DFT results

Ga4N3As (Pm) by r2SCAN+rVV10+SOC -> electronic DOS in a window of about ±0.4 eV centered on the Fermi energy 0.041 states/eV per atom
CaCu3S3 (R-3), Mg substituting for Ca, 1 in 4 by r2SCAN+SOC -> electronic DOS in a window of about ±0.4 eV centered on the Fermi energy 0.639 states/eV per atom
cubic Rh (elemental rhodium) (Fm-3m), Sc on a lattice site, sublattice concentration 1/27 by hybrid DFT (HSE06) -> electronic DOS in a window of about ±0.4 eV centered on the Fermi energy 0.913 states/eV per atom
monoclinic Ge5Si2C (Pm), neutral interstitial F, calculated in a cell of 32 atoms by DFT (LDA) -> electronic DOS in a window of about ±0.4 eV centered on the Fermi energy 0.139 states/eV per atom
trigonal Sn3TaS8 (P-3m1), As-for-S substitution (site 4 of 4), sublattice concentration 1/24 by rVV10 -> electronic DOS in a window of about ±0.4 eV centered on the Fermi energy 0.308 states/eV per atom
Nb3B2 (P4/mbm), Mn substituting for Nb (12-fold site), 4.17% Mn by r2SCAN+rVV10 -> electronic DOS in a window of about ±0.4 eV centered on the Fermi energy 0.305 states/eV per atom
rhombohedral GaFeRuMn (R3m) by BEEF-vdW -> electronic DOS in a window of about ±0.4 eV centered on the Fermi energy 0.629 states/eV per atom, max. atomic spin moment m_s 2.427 μB
4H-niobium(IV) selenide (P-6m2) by r2SCAN-L -> electronic DOS in a window of about ±0.4 eV centered on the Fermi energy 0.749 states/eV per atom
Y4PtCu3 (Pmm2) by vdW-DF2 -> electronic DOS in a window of about ±0.4 eV centered on the Fermi energy 0.836 states/eV per atom
Heusler AlCo2Ta, As-for-Co substitution, sublattice concentration 1/16 by AM05 -> electronic DOS in a window of about ±0.4 eV centered on the Fermi energy 0.711 states/eV per atom, electron spin polarization in an energy window around E_F -17.87 %, total spin magnetic moment of the cell 12.43 μB, max. atomic spin moment m_s 0.918 μB
Nb4W3 (R-3m), Ta substituting for Nb (next to 5 Nb and 3 W), 1 in 16 by HSE12s -> electronic DOS in a window of about ±0.4 eV centered on the Fermi energy 0.754 states/eV per atom
GaMo2C MAX phase, Co-for-Ga substitution, sublattice concentration 1/8 by hybrid DFT (HSE06) -> electronic DOS in a window of about ±0.4 eV centered on the Fermi energy 0.435 states/eV per atom, electron spin polarization in an energy window around E_F -6.44 %, total spin magnetic moment of the cell 3.168 μB, max. atomic spin moment m_s 2.469 μB
Sr2Mg5In3 (P-4m2) by HSE12s -> electronic DOS in a window of about ±0.4 eV centered on the Fermi energy 0.416 states/eV per atom
gamma-MoC (P-6m2), Ta substituting for Mo, 1 in 18 by DFT-PBEsol -> electronic DOS in a window of about ±0.4 eV centered on the Fermi energy 0.256 states/eV per atom
Ti (P6/mmm) by HSE03 -> electronic DOS in a window of about ±0.4 eV centered on the Fermi energy 0.754 states/eV per atom
orthorhombic AlNi4Y (Cmmm), neutral Al antisite on the Y site, calculated in a cell of 36 atoms by r2SCAN+rVV10 -> electronic DOS in a window of about ±0.4 eV centered on the Fermi energy 0.650 states/eV per atom